r2SCAN+rVV10 with HSE06 band edges predicts that a Fd$\bar{3}$m La$_{2}$Hf$_{2}$O$_{7}$(110)/Fd$\bar{3}$m C(110) stack has a valence offset (film less substrate) of -1.48 eV and a conduction offset (film less substrate) of -0.885 eV. r2SCAN+rVV10 with HSE06 band edges predicts that a P$\bar{6}$c2 BaTiSi$_{3}$O$_{9}$(0001)/Fm$\bar{3}$m Na$_{2}$O(111) stack has a valence offset (film less substrate) of -1.83 eV and a conduction offset (film less substrate) of -0.352 eV. r2SCAN+rVV10 with HSE06 band edges predicts that a F$\bar{4}$3m BeTe(111)A/Cmcm La$_{3}$TaO$_{7}$(110) stack, coincidence cell 3 has a valence offset (film less substrate) of 2.43 eV and a conduction offset (film less substrate) of -0.112 eV. r2SCAN+rVV10 with HSE06 band edges gives a P$\bar{3}$m1 ZrSe$_{2}$(0001)/P4$_{2}$/mnm MgF$_{2}$(100) stack, coincidence cell 2 a valence offset (film less substrate) of 5.68 eV and a conduction offset (film less substrate) of -3.11 eV. r2SCAN+rVV10 with HSE06 band edges predicts that P42/nmc ZrO2(100) on I4/mmm KAgO(110) has a valence offset (film less substrate) of 0.0463 eV and a conduction offset (film less substrate) of 2.78 eV. r2SCAN+rVV10 with HSE06 band edges gives a F$\bar{4}$3m CdS(110)/Pm$\bar{3}$m Ca$_{3}$SnO(110) stack a valence offset (film less substrate) of -2.53 eV and a conduction offset (film less substrate) of -0.661 eV. r2SCAN+rVV10 with HSE06 band edges predicts that P42/nmc HfO2(100) on Pnnm FeAs2(010), fit 2 has a valence offset (film less substrate) of -3.22 eV and a conduction offset (film less substrate) of 1.76 eV. r2SCAN+rVV10 with HSE06 band edges predicts that a P6$_{3}$/mmc Na$_{3}$Sb(0001)/Pnma MoO$_{3}$(100) stack has a valence offset (film less substrate) of 2.95 eV and a conduction offset (film less substrate) of 0.638 eV. r2SCAN+rVV10 with HSE06 band edges predicts that I-42d CdGeAs2(100) on C2/m Ga2O3(100) has a valence offset (film less substrate) of 3.54 eV and a conduction offset (film less substrate) of -0.178 eV. r2SCAN+rVV10 with HSE06 band edges predicts that a Pmn2$_{1}$ Ag$_{3}$PSe$_{4}$(110)/P2$_{1}$/c As$_{2}$S$_{3}$(010) stack has a valence offset (film less substrate) of 0.906 eV and a conduction offset (film less substrate) of -0.471 eV. r2SCAN+rVV10 with HSE06 band edges gives a Pnma MoO$_{3}$(100)/Fd$\bar{3}$m Si(110) stack a valence offset (film less substrate) of -2.47 eV and a conduction offset (film less substrate) of -0.380 eV. r2SCAN+rVV10 with HSE06 band edges gives R-3m RbSmSe2(10-14) on R-3c Al2O3(0001) (remark: 4f levels left out) a valence offset (film less substrate) of 2.67 eV and a conduction offset (film less substrate) of -3.02 eV. r2SCAN+rVV10 with HSE06 band edges predicts that P31c Si3N4(10-10) on Pnma YScO3(001) has a valence offset (film less substrate) of 1.83 eV and a conduction offset (film less substrate) of 1.67 eV. r2SCAN+rVV10 with HSE06 band edges gives a Fm$\bar{3}$m SnTe(110)/F$\bar{4}$3m GaAs(110) stack a valence offset (film less substrate) of 0.362 eV and a conduction offset (film less substrate) of -0.690 eV. r2SCAN+rVV10 with HSE06 band edges predicts that P42/mnm MgF2(100) on R3c LiNbO3(11-20) has a valence offset (film less substrate) of -2.00 eV and a conduction offset (film less substrate) of 2.59 eV. r2SCAN+rVV10 with HSE06 band edges predicts that a P$\bar{3}$m1 MgI$_{2}$(0001)/R$\bar{3}$m YOF(0001) stack has a valence offset (film less substrate) of 0.625 eV and a conduction offset (film less substrate) of -1.90 eV. r2SCAN+rVV10 with HSE06 band edges gives an I$\bar{4}$2d CuBS$_{2}$(101)/Ibam Ba$_{2}$ZnBi$_{2}$(010) stack a valence offset (film less substrate) of -1.73 eV and a conduction offset (film less substrate) of 0.970 eV. r2SCAN+rVV10 with HSE06 band edges predicts that a Fd$\bar{3}$m C(110)/Pca2$_{1}$ ZrO$_{2}$(100) stack, coincidence cell 4 has a valence offset (film less substrate) of 2.22 eV and a conduction offset (film less substrate) of 2.02 eV. r2SCAN+rVV10 with HSE06 band edges gives a F$\bar{4}$3m SiGe(110)/F$\bar{4}$3m GaSb(110) stack a valence offset (film less substrate) of 0.204 eV and a conduction offset (film less substrate) of 0.598 eV. r2SCAN+rVV10 with HSE06 band edges predicts that an I4$_{1}$/amd ScPO$_{4}$(110)/Pm$\bar{3}$m SrTiO$_{3}$(100) stack has a valence offset (film less substrate) of -1.18 eV and a conduction offset (film less substrate) of 2.19 eV. r2SCAN+rVV10 with HSE06 band edges predicts that a P4/nmm LaCuOS(102)/F$\bar{4}$3m AlAs(110) stack has a valence offset (film less substrate) of -0.158 eV and a conduction offset (film less substrate) of 0.718 eV. r2SCAN+rVV10 with HSE06 band edges gives a P$\bar{3}$m1 BaMg$_{2}$Sb$_{2}$(0001)/Fddd Sc$_{2}$S$_{3}$(001) stack a valence offset (film less substrate) of 1.67 eV and a conduction offset (film less substrate) of 0.906 eV. r2SCAN+rVV10 with HSE06 band edges gives a Fm$\bar{3}$m KH(100)/P6$_{3}$/mmc MoSe$_{2}$(0001) stack a valence offset (film less substrate) of 0.152 eV and a conduction offset (film less substrate) of 3.26 eV. r2SCAN+rVV10 with HSE06 band edges predicts that P42/nmc HfO2(101) on F-43m InSb(110) has a valence offset (film less substrate) of -4.20 eV and a conduction offset (film less substrate) of 1.89 eV.